r2SCAN predicts that InLa₂NY in P4/mmm, tetragonal (remark: doubtful: the cell and its end members may not have kept one structure) has an energy of mixing from La3InN and Y3InN in the Pm-3m structure of 37.04 meV/atom.